Computed values

At the MACE-MPA-0 (machine-learned potential) level, a (110) slab of Ca5Pd4Ag (space group P4/mmm) (9.9 Å film) shows an E_surf of 0.60 J m-2. At the mBEEF level, a (100) slab of MgPtIn (space group I4mm) (13.9 Å film) (remark: doubtful: it includes the strain energy of another functional's geometry) shows an E_surf of 1.17 J m-2. At the PET-MAD-S 1.6 (machine-learned potential) level, the (11-20) surface of Hg2ZnSe3 (space group P3m1) (8.4 Å film) shows an E_surf of 0.23 J m-2. At the DFT (r2SCAN) level, a (100) slab of SrCa2Zn2 (space group I4/mmm) (7.4 Å film) shows an E_surf of 0.50 J m-2. At the DFT (PBEsol) level, a (010) slab of Hg5Se3Te2 (space group Imm2) (11.1 Å film) shows an E_surf of 0.23 J m-2. At the r2SCAN+D3(BJ) level, the (110) surface of HfZr2CN2 (space group I4/mmm) (6.9 Å film) shows an E_surf of 2.00 J m-2. According to DFT (PBEsol), the (10-10) surface of Zr2AgZn6 (space group P6/mmm) (13.1 Å film) has an E_surf of 1.76 J m-2. According to r2SCAN+SOC, a (0001) slab of Hf6In2N (space group P-3m1) (5.1 Å film) (remark: doubtful: it includes the strain energy of another functional's geometry) has an E_surf of 1.83 J m-2. At the WC level, the (001) surface of HfTaSi (space group I4/mmm) (21.7 Å film) (remark: doubtful: it includes the strain energy of another functional's geometry) shows an E_surf of 2.10 J m-2. At the DFT (r2SCAN) level, a (100) slab of AlB2N2P (space group I-4m2) (8.9 Å film) shows an E_surf of 1.44 J m-2. At the DFT (PBEsol) level, a (100) slab of CdHgOSe (space group Pca2_1) (10.0 Å film) shows an E_surf of 0.35 J m-2. According to r2SCAN+D3(BJ)-ATM, the (11-20) surface of BaGaAl (space group P-6m2) (13.3 Å film) has an E_surf of 0.99 J m-2. At the DFT (PBEsol) level, a (11-20) slab of BaSrPt2Ga2 (space group P-3m1) (4.4 Å film) shows an E_surf of 0.74 J m-2. According to DFT (r2SCAN), a (11-20) slab of PdNi (space group P3m1) (6.6 Å film) has an E_surf of 1.84 J m-2. According to DFT (r2SCAN), the (100) surface of CoNiSi4 (space group Pmmn) (3.8 Å film) has an E_surf of 1.67 J m-2. According to PET-MAD-S 1.6 (machine-learned potential), a (110) slab of TaPtCuZn (space group F-43m) (13.0 Å film) has an E_surf of 1.90 J m-2. According to MEAM (force field), a (001) slab of Mn6FeCo5 (space group Immm) (11.9 Å film) has an E_surf of 1.64 J m-2. At the hybrid DFT (HSE06) level, a (010) slab of SrN (space group C2/m) (9.3 Å film) (remark: doubtful: it includes the strain energy of another functional's geometry) shows an E_surf of 0.76 J m-2. According to r2SCAN+rVV10, a (0001) slab of MgMn2F6 (space group R-3) (20.3 Å film) (remark: doubtful: the cell's symmetry or starting geometry may have kept it from a lower structure) has an E_surf of 0.45 J m-2. According to DFT (r2SCAN), the (100) surface of WPd3 (space group Pmmn) (4.5 Å film) has an E_surf of 1.89 J m-2. At the DFT (r2SCAN) level, a (10-10) slab of K2HfH6 (space group P-62m) (21.7 Å film) shows an E_surf of 0.45 J m-2. According to DFT (PBEsol), a (010) slab of Zr2NiCu (space group P2_1/m) (8.3 Å film) has an E_surf of 2.03 J m-2. At the EAM (force field) level, a (001) slab of AgCu (space group Cmmm) (12.4 Å film) shows an E_surf of 1.22 J m-2. According to hybrid DFT (HSE06), a (100) slab of In2Ga3As2Sb3 (space group Imm2) (4.3 Å film) (remark: doubtful: it includes the strain energy of another functional's geometry) has an E_surf of 0.40 J m-2. At the hybrid DFT (HSE06) level, the (10-10) surface of Mg3IrCu2 (space group P-3m1) (7.6 Å film) (remark: doubtful: it includes the strain energy of another functional's geometry) shows an E_surf of 1.40 J m-2. At the MACE-MPA-0 (machine-learned potential) level, a (11-20) slab of Mg2Ni3In (space group P6_3/mmc) (7.6 Å film) shows an E_surf of 1.22 J m-2. According to WC, a (11-20) slab of Y2TeS (space group R3m) (4.0 Å film) (remark: doubtful: it includes the strain energy of another functional's geometry) has an E_surf of 0.91 J m-2. At the PET-MAD-S 1.6 (machine-learned potential) level, a (001) slab of Y3AlSe2 (space group Immm) (12.7 Å film) shows an E_surf of 1.01 J m-2. At the r2SCAN+SOC level, a (11-20) slab of Hf2ZrSiC4 (space group P3m1) (7.0 Å film) (remark: doubtful: it includes the strain energy of another functional's geometry) shows an E_surf of 1.80 J m-2. At the AM05 level, a (100) slab of Ruddlesden–Popper NaLaTiO4 (5.6 Å film) (remark: doubtful: it includes the strain energy of another functional's geometry) shows an E_surf of 0.98 J m-2. At the DFT (r2SCAN) level, a (110) slab of MoPt2SiGe2 (space group Pmc2_1) (9.9 Å film) shows an E_surf of 1.77 J m-2. According to DFT (r2SCAN), a (010) slab of Mg2La3In4 (space group C2/m) (5.0 Å film) has an E_surf of 0.93 J m-2.